First-principles data

Cu2NiPd(11-20) [R-3m], 6.5 Å film / v2-sregTM / net magnetization 0.13 μ_B/atom
rutile-type SiO2(101), 9.0 Å film / MVS / ionization potential (IP) 7.40 eV [expt.: SiO2 (amorphous): ionisation energy 9.4 eV]
ordered TaWS3.5Te0.5 [P1] / v2-sregTM / density of states within about 0.4 eV of the Fermi energy 0.448 states/eV per atom
Ni3Co3W2(10-10) [R32], 9.7 Å film / GGA-PBEsol / surface formation energy 3.05 J/m²
InTi5 [P-62m] / GGA-PBEsol (remark: without LO-TO splitting) / top zone-centre optical mode 253 1/cm
Sn3Ni12Sb [P4/mmm] / GGA-PBEsol / c33 286.2 GPa / c44 106.0 GPa / VRH Poisson's ratio 0.296
LaZnNiGe2 [I-4m2] / BEEF-vdW / density of states within about 0.4 eV of the Fermi energy 0.340 states/eV per atom
Pt2Hf, (101) thin film, about 13 Å thick ({301} on the underlying tetragonal axes), with Ni for the outermost Pt / optB88-vdW / E_vac − E_F 4.66 eV
Nb2Cs5S4Cl9 [Immm], Mo(Nb), 1 in 4 / r²SCAN / calculated HOMO-LUMO gap 0.487 eV
CoTlCl3(10-10) [P6_3/mmc], 5.9 Å film / r²SCAN / mean nearest-neighbour distance 2.566 Å / separation of the film's two opposite outermost atomic planes 3.790 Å / minimum interatomic distance 2.404 Å
Ga4CuPt3Ca2 [P-4m2], Ag(Cu), 1 in 4 / PET-MAD-S 1.6 (machine-learned potential) / substitutional energy 0.06 eV
Cu4CaP2 [R-3m], O(P), 1 in 8 / LDA / density of states within about 0.4 eV of the Fermi energy 0.205 states/eV per atom
ordered Mg0.5Zn0.5Ga2O4 [R3m], neutral v(Ga) (6-fold site), 56-atom cell / HSE06 / calculated width of the largest electronic gap close to E_F 2.275 eV / net spin magnetization integrated over the cell 3 Bohr magnetons / largest local magnetic moment (spin contribution) 0.753 Bohr magnetons [expt.: undoped Mg0.5Zn0.5Ga2O4 (alloy, spinel, Fd-3m): optical gap 4.75 eV (single crystal, pseudo-direct, optical absorption)]
BiAuSr(110) [F-43m], 10.0 Å film / HSE06 (remark: doubtful) / calculated min. direct gap 0.291 eV
ordered AlP0.125As0.625Sb0.25 [Cm], neutral v(Al) (site 5 of 8), 32-atom cell / LDA / calculated HOMO-LUMO gap 0.000 eV
AlCuSSe [Cc] / MS2 (remark: doubtful: it includes the strain energy of another functional's geometry) / E_f -0.75 eV atom⁻¹